Computed values

When Ga6PAs5 [P3m1] (on the lattice of Al6PAs5) is calculated with r2SCAN, the reciprocal of the direction-averaged inverse hole effective mass is 0.134 mₑ.
When rhombohedral Co3Pd [R-3m] is calculated with AM05 (remark: doubtful: it includes the strain energy of another functional's geometry), the formation energy from the elements is 0.12 eV/atom.
We ran r2SCAN on hexagonal TiSiC2 [P6_3mc] and found that its V/N is 11.7 Å3/atom.
When In4GaPAs4 [I-4m2] is calculated with HSE03, the calculated band-gap energy is 0.56 eV.
When monoclinic ZnMg5S6 [C2/m] (+1% uniaxial strain along [100]) is calculated with WC, the reciprocal of the direction-averaged inverse hole effective mass is 0.706 mₑ, the strain energy Es is 0.692 meV per atom and the longitudinal stress in uniaxial tension (+) or compression (−) is 1.249 GPa.
When tetragonal CuIrLa2Sb4 [P-4m2] is calculated with PBE, the formation energy from the elements is -0.69 eV/atom.
When monoclinic PtRuNa4Sb4 [C2/m] (+2.25% uniaxial strain along [010], other dimensions held) is calculated with r2SCAN, the N(E) within ~0.2 eV of EF is 0.345 states/eV per atom.
When TaRe2 [I4/mmm] is calculated with PBE, the elastic constant C13 is 215.6 GPa, the elastic constant C33 is 488.5 GPa, the elastic constant C44 is 150.5 GPa, the Poisson's ratio (Hill) is 0.298, the aggregate compressional wave velocity VP is 5.085 km s⁻¹ and the shear sound speed (polycrystalline) is 2.729 km s⁻¹.